At the LDA level, CeGa [Cmcm] shows an electronic DOS in a window of about ±0.2 eV centered on the Fermi energy of 3.731 states/eV per atom, a Fermi-surface average of v_F of 0.771 10⁵ m/s, a degree of spin polarisation around E_F of 56.76 % and a maximum atom-resolved spin moment of 0.543 Bohr magnetons.
At the r2SCAN level, MnAg10 [C2/m] (remark: doubtful: it includes the strain energy of another functional's geometry) shows an enthalpy of formation of 0.0 eV/atom.
According to r2SCAN, AuSi [P63/mmc] has a density of 10.43 g cm⁻³, an average nearest-neighbour interatomic distance of 2.629 Å, a unit cell dimension a of 3.890 Å, a lattice parameter c of 5.468 Å and a mean Si-site bond distance (CN = 6) of 2.629 Å.
According to HSE06, ordered Sn0.5Ge0.5As [I-42d] has a calculated band-gap energy of 0.0 eV.
According to HSE06, Ru4NiGe5 [C2/m] has a calculated band-gap energy of 0.0 eV.
According to PBEsol, Bi2InS4I [C2/m] has a mean atomic volume of 26 Å³/atom.
At the LDA level, Mg3Y4Co2 [P2/m] shows an electronic DOS in a window of about ±0.2 eV centered on the Fermi energy of 0.905 states/eV per atom.
According to PBEsol, BaPb3S4 [Cmmm] has a mean atomic volume of 27 Å³/atom.
At the PBEsol level, CaPbTe2 [P4/mmm] shows an elastic stiffness constant C13 of 9.98 GPa, an elastic stiffness constant C33 of 102.9 GPa, an elastic stiffness constant C44 of 13.25 GPa, a Poisson's ratio from the Hill-averaged bulk and shear moduli of 0.262, a longitudinal wave velocity of the polycrystalline aggregate of 3.417 km s⁻¹ and a S-wave velocity of the polycrystalline material of 1.939 km s⁻¹.
According to r2SCAN, LaNa3S3 [R-3] has a density of 2.812 g cm⁻³, an average nearest-neighbour interatomic distance of 2.736 Å, a unit cell dimension a of 7.770 Å, a lattice parameter c of 20.60 Å and a mean S-site bond distance (CN = 6) of 2.829 Å.
According to rev-vdW-DF2, TiNbZrS3Se3 [R3] has a mean atomic volume of 21 Å³/atom.
At the r2SCAN level, NaTiHfTe4 [Cm] shows a density of 5.786 g cm⁻³, an average nearest-neighbour interatomic distance of 2.882 Å, a unit cell dimension a of 16.07 Å, a cell parameter along the b axis of 3.987 Å, a lattice parameter c of 6.857 Å and a β (conventional cell) of 96.99 °.